Simulation summary

Task: estimate the HSE06 result for a Ru interstitial defect in clausthalite (lead monoselenide) (chemical potentials referenced to the elemental phases) (remark: a lower state may be missing; a hybrid suits this metal reservoir poorly; not checked against measurements).
Answer: formation energy with the Fermi level at midgap 2.29 eV, defect charge state q (E_F at midgap) 1 e, defect formation energy of the +3 charge state for E_F at the valence band edge 1.73 eV, defect formation energy of the +2 charge state for E_F at the valence band edge 1.74 eV, defect formation energy of the +1 charge state for E_F at the valence band edge 1.93 eV and defect formation energy of the 0 charge state for E_F at the valence band edge 2.63 eV